Crystal  Case  Method  Remark  Gibbs free energy of activation ΔG‡ at 25 °C for the greatest climb from the reactants or any previously reached minimum [kJ mol⁻¹]  log10 k (Eyring, per bond, k in s⁻¹, 25 °C, pure water)
neutral Si–Sn bond hydrolysis in SiF₃–SnH₃ (SiGeSn cluster model) in water  3 further explicit waters, in pure water, associative path  LC-ωPBE-D3(BJ)/SMD//B3LYP-D4  this method missed its lab check  71.3  0.3